Simulation summary

## Ga3Fe5 in No. 65
DFT-r2SCAN results
rigidity modulus: 52 GPa

## GaNb5C2 in No. 71
DFT-r2SCAN results
rigidity modulus: 81 GPa
Young's modulus: 217 GPa

## AgRh4Sc5 in No. 123
DFT-r2SCAN results
rigidity modulus: 55 GPa
Young's modulus: 145 GPa

## scheelite-type TcKO4
r2SCAN+rVV10 results
rigidity modulus: 15 GPa
Young's modulus: 38 GPa

## SnHgAg2Te3S in No. 1
r2SCAN+rVV10 results
rigidity modulus: 12 GPa
Young's modulus: 31 GPa

## AlLa2Te in No. 63
DFT-r2SCAN results
rigidity modulus: 29 GPa
Young's modulus: 75 GPa

## ZnCu2SiSeS3 in No. 1
DFT-r2SCAN results
rigidity modulus: 37 GPa
Young's modulus: 96 GPa

## Rh5Fe2Si in No. 55
DFT-r2SCAN results
rigidity modulus: 104 GPa
Young's modulus: 272 GPa

## Zr12CdCa7O32 in No. 8
DFT-r2SCAN results
rigidity modulus: 48 GPa
Young's modulus: 128 GPa

## BiLuO4 in No. 13
DFT-r2SCAN results
rigidity modulus: 31 GPa
Young's modulus: 87 GPa

## LaBaO in No. 129
DFT-PBEsol results
rigidity modulus: 13 GPa
Young's modulus: 33 GPa

## InSbSe in Pm
r2SCAN+rVV10 results
rigidity modulus: 11 GPa
Young's modulus: 28 GPa